{"formula": "CuAlGeSe4", "sg": "I-4", "case": "(001) surface, against: TiO2", "xc": "band alignment (HSE06, as a correction to r²SCAN+rVV10)", "HSE06 conduction band offset at the most stable surface relative to rutile TiO₂ [eV]": 0.86, "energy barrier for hole transfer from rutile-phase TiO₂ calculated with HSE06 [eV]": -2.81, "min(CBO, VBO) with respect to rutile TiO₂ (HSE06) [eV]": -2.81}